First-principles data

At the PBEsol level, orthorhombic tantalum disilicide (TaSi<sub>2</sub>) (Cmcm, orthorhombic) (in the unit cell of ZrSi<sub>2</sub>) (remark: without LO-TO splitting) shows a top optical phonon of 361 cm-1.
At the MEAM (force field) level, B19 TiPt (Pmma, orthorhombic) ([100]–[010] shear strain: +1.12%) (remark: without LO-TO splitting) shows a top optical phonon of 303 cm-1.
According to PBEsol, tetragonal TiIrCuAl<sub>6</sub> (P4mm, tetragonal) (remark: without LO-TO splitting) has a top optical phonon of 385 cm-1.
According to MACE-MPA-0 (machine-learned potential), monoclinic AuCdGaTe<sub>3</sub> (Cm, monoclinic) (remark: without LO-TO splitting) has a top optical phonon of 185 cm-1.
At the PBEsol+D3(BJ) level, monoclinic K<sub>2</sub>CuGaF<sub>6</sub> (C2/m, monoclinic) (remark: without LO-TO splitting) shows a top optical phonon of 573 cm-1.
At the PBEsol level, Zr2CoSi2 (C2/m) (+0.8% uniaxial strain along [010]) (remark: without LO-TO splitting) shows a top optical phonon of 422 cm-1.
At the PBEsol level, rhombohedral Hg<sub>2</sub>Zn<sub>3</sub>SeTe<sub>4</sub> (R3m, rhombohedral) (remark: without LO-TO splitting) shows a top optical phonon of 190 cm-1.
At the PBEsol level, CuZn2Si (Pmm2) (remark: without LO-TO splitting) shows a top optical phonon of 228 cm-1.